Simulation summary

defect-free freestanding 1H-MoS2 monolayer with one P atom on it
functional: r2SCAN+rVV10
remark: the atom probably desorbs more easily than it passes
zero-point correction to the barrier to pass through the sheet from where it lands: 0.03 eV